First-principles data

Within PET-OMAD-S (machine-learned potential), Cd4ZnSTeSe3 [C2] (+0.8% uniaxial strain along [010]) is found to have a V/N of 27 A^3/atom. CdHg3MgS5 (cadmium mercury magnesium sulfide) [R3m, No. 160] (at 1.5 GPa) was studied in PBEsol+D3(BJ), where its V/N equals 24 A^3/atom. Within PBEsol, Cu2Se3 (copper selenide) [Immm, No. 71] is found to have a V/N of 19 A^3/atom. Within Stillinger-Weber (force field), HgZn7S7Se [P3m1, No. 156] is found to have a V/N of 21 A^3/atom.